DFT results

TaNbS5 (space group No. 107) | PBE | formation energy -0.54 eV atom⁻¹
Ru2Ge3 (space group P-4c2), -0.75% biaxial strain in the (001) plane | r²SCAN | cell length a 5.696 Å | length of lattice vector c 9.337 Å | mass density 9.209 g/cc | avg. NN distance rNN 2.407 Å | minimum first-shell coordination distance d_min of Ru 2.382 Å | longest Ru bond length in the first coordination shell 2.719 Å; vs observed: unstrained Ru2Ge3 (orthorhombic, Pbcn): density = 9.23 g/cm³; unstrained Ru2Ge3 (tetragonal Ru2Si3 type, P-4c2): a = 5.709 Å (x-ray diffraction)